Calculated properties

Y5Ge4 (space group No. 64) | r2SCAN | resistivity temperature coefficient α at room temperature: 0.35 % per K | specific electrical resistance at 77 K: 20 μΩ·cm | ρ_wire (8 nm, 300 K, best of three axes): 98 μΩ·cm | current-weighted MFP at room temperature: 4.3 nm | Drude lifetime τ_D at room temperature: 9.0 fs | electronic heat conductivity λ_e at room temperature by the Wiedemann–Franz–Lorenz law: 6.7 W/m-K
B2 ScPd | r2SCAN | resistivity temperature coefficient α at room temperature: 0.35 % per K | specific electrical resistance at 77 K: 2.2 μΩ·cm | ρ_wire (8 nm, 300 K, best of three axes): 16 μΩ·cm | current-weighted MFP at room temperature: 7.7 nm | Drude lifetime τ_D at room temperature: 9.9 fs | electronic heat conductivity λ_e at room temperature by the Wiedemann–Franz–Lorenz law: 68 W/m-K
Pt2Si (space group I4/mmm) | PBEsol + spin-orbit coupling | resistivity temperature coefficient α at room temperature: 0.36 % per K | specific electrical resistance at 77 K: 1.0 μΩ·cm | ρ_wire (8 nm, 300 K, best of three axes): 13 μΩ·cm | current-weighted MFP at room temperature: 31 nm | Drude lifetime τ_D at room temperature: 21 fs | electronic heat conductivity λ_e at room temperature by the Wiedemann–Franz–Lorenz law: 140 W/m-K
A15 W3Si (space group Pm-3n) | r2SCAN | resistivity temperature coefficient α at room temperature: 0.37 % per K | specific electrical resistance at 77 K: 2.1 μΩ·cm | ρ_wire (8 nm, 300 K, best of three axes): 28 μΩ·cm | current-weighted MFP at room temperature: 7.3 nm | Drude lifetime τ_D at room temperature: 9.5 fs | electronic heat conductivity λ_e at room temperature by the Wiedemann–Franz–Lorenz law: 52 W/m-K
LaY5In6 (space group Immm) | r2SCAN | resistivity temperature coefficient α at room temperature: 0.34 % per K | specific electrical resistance at 77 K: 8.1 μΩ·cm | ρ_wire (8 nm, 300 K, best of three axes): 59 μΩ·cm | current-weighted MFP at room temperature: 7.4 nm | Drude lifetime τ_D at room temperature: 11 fs | electronic heat conductivity λ_e at room temperature by the Wiedemann–Franz–Lorenz law: 19 W/m-K
DyMg (space group Pm-3m) | r2SCAN | resistivity temperature coefficient α at room temperature: 0.35 % per K | specific electrical resistance at 77 K: 8.3 μΩ·cm | ρ_wire (8 nm, 300 K, best of three axes): 58 μΩ·cm | current-weighted MFP at room temperature: 2.9 nm | Drude lifetime τ_D at room temperature: 6.8 fs | electronic heat conductivity λ_e at room temperature by the Wiedemann–Franz–Lorenz law: 17 W/m-K
Pt2RhSn (space group No. 123) | PBEsol + spin-orbit coupling | resistivity temperature coefficient α at room temperature: 0.35 % per K | specific electrical resistance at 77 K: 7.4 μΩ·cm | ρ_wire (8 nm, 300 K, best of three axes): 45 μΩ·cm | current-weighted MFP at room temperature: 4.0 nm | Drude lifetime τ_D at room temperature: 11 fs | electronic heat conductivity λ_e at room temperature by the Wiedemann–Franz–Lorenz law: 19 W/m-K
Ca2NiPt2 (space group No. 71) | PBEsol + spin-orbit coupling | resistivity temperature coefficient α at room temperature: 0.36 % per K | specific electrical resistance at 77 K: 2.7 μΩ·cm | ρ_wire (8 nm, 300 K, best of three axes): 28 μΩ·cm | current-weighted MFP at room temperature: 18 nm | Drude lifetime τ_D at room temperature: 35 fs | electronic heat conductivity λ_e at room temperature by the Wiedemann–Franz–Lorenz law: 48 W/m-K
Ba2Nb5O9 (space group P4/mmm) | r2SCAN | resistivity temperature coefficient α at room temperature: 0.45 % per K | specific electrical resistance at 77 K: 1.7 μΩ·cm | ρ_wire (8 nm, 300 K, best of three axes): 39 μΩ·cm | current-weighted MFP at room temperature: 14 nm | Drude lifetime τ_D at room temperature: 22 fs | electronic heat conductivity λ_e at room temperature by the Wiedemann–Franz–Lorenz law: 31 W/m-K
YCuAl (space group P-62m) | r2SCAN | resistivity temperature coefficient α at room temperature: 0.36 % per K | specific electrical resistance at 77 K: 5.0 μΩ·cm | ρ_wire (8 nm, 300 K, best of three axes): 32 μΩ·cm | current-weighted MFP at room temperature: 5.1 nm | Drude lifetime τ_D at room temperature: 9.9 fs | electronic heat conductivity λ_e at room temperature by the Wiedemann–Franz–Lorenz law: 23 W/m-K
LaPtAuGa2 (space group No. 129) | r2SCAN | resistivity temperature coefficient α at room temperature: 0.34 % per K | specific electrical resistance at 77 K: 9.1 μΩ·cm | ρ_wire (8 nm, 300 K, best of three axes): 41 μΩ·cm | current-weighted MFP at room temperature: 3.5 nm | Drude lifetime τ_D at room temperature: 5.6 fs | electronic heat conductivity λ_e at room temperature by the Wiedemann–Franz–Lorenz law: 18 W/m-K
Sc8C3N (space group R-3m) | r2SCAN | resistivity temperature coefficient α at room temperature: 0.45 % per K | specific electrical resistance at 77 K: 2.0 μΩ·cm | ρ_wire (8 nm, 300 K, best of three axes): 41 μΩ·cm | current-weighted MFP at room temperature: 9.9 nm | Drude lifetime τ_D at room temperature: 32 fs | electronic heat conductivity λ_e at room temperature by the Wiedemann–Franz–Lorenz law: 25 W/m-K
SrRu2As2 (space group No. 139) | r2SCAN | resistivity temperature coefficient α at room temperature: 0.35 % per K | specific electrical resistance at 77 K: 6.8 μΩ·cm | ρ_wire (8 nm, 300 K, best of three axes): 56 μΩ·cm | current-weighted MFP at room temperature: 6.9 nm | Drude lifetime τ_D at room temperature: 12 fs | electronic heat conductivity λ_e at room temperature by the Wiedemann–Franz–Lorenz law: 20 W/m-K
Ca2ZrIr3 (space group No. 194) | PBEsol + spin-orbit coupling | resistivity temperature coefficient α at room temperature: 0.34 % per K | specific electrical resistance at 77 K: 37 μΩ·cm | ρ_wire (8 nm, 300 K, best of three axes): 190 μΩ·cm | current-weighted MFP at room temperature: 1.6 nm | Drude lifetime τ_D at room temperature: 4.1 fs | electronic heat conductivity λ_e at room temperature by the Wiedemann–Franz–Lorenz law: 4.2 W/m-K
Zr6CuBi2 (space group No. 189) | r2SCAN | resistivity temperature coefficient α at room temperature: 0.36 % per K | specific electrical resistance at 77 K: 10 μΩ·cm | ρ_wire (8 nm, 300 K, best of three axes): 33 μΩ·cm | current-weighted MFP at room temperature: 3.5 nm | Drude lifetime τ_D at room temperature: 10 fs | electronic heat conductivity λ_e at room temperature by the Wiedemann–Franz–Lorenz law: 12 W/m-K
NiIr2 (space group No. 71) | r2SCAN | resistivity temperature coefficient α at room temperature: 0.36 % per K | specific electrical resistance at 77 K: 1.6 μΩ·cm | ρ_wire (8 nm, 300 K, best of three axes): 15 μΩ·cm | current-weighted MFP at room temperature: 5.9 nm | Drude lifetime τ_D at room temperature: 11 fs | electronic heat conductivity λ_e at room temperature by the Wiedemann–Franz–Lorenz law: 67 W/m-K